First-principles data

RPBE//rev-vdW-DF2 run on reaction Ir(EtCp)(chd)* → Ir(EtCp)* + chd* on Ir(111), chd: 1,3-cyclohexadiene (remark: the path may rise further; only an estimate, as no saddle converged; the reactant is unbound in this method, so this means little) finished: barrier height from the adsorbed reactant to the transition state = 0.88 eV
optB88-vdW//rev-vdW-DF2 run on Si2Cl6_ads → 2 SiCl3_ads on IrSi(011) (Si-term., b < a < c) (remark: the same calculation in rev-vdW-DF2 missed its lab check; only an estimate, as no saddle converged) finished: barrier height from the adsorbed reactant to the transition state = 0.82 eV, transition-state energy relative to the gas-phase reactant = 0.10 eV
RPBE//rev-vdW-DF2 run on AlI3* → AlI2* + I* on Al/Sc-terminated Al3Sc(111) finished: barrier height from the adsorbed reactant to the transition state = 0.14 eV, transition-state energy relative to the gas-phase reactant = -1.13 eV
optB88-vdW//rev-vdW-DF2 run on CH2C(O)CHCC* fragmentation step giving CCCHCO* + CH2* on an Co(0001) slab (remark: the same calculation in rev-vdW-DF2 missed its lab check) finished: barrier height from the adsorbed reactant to the transition state = 0.73 eV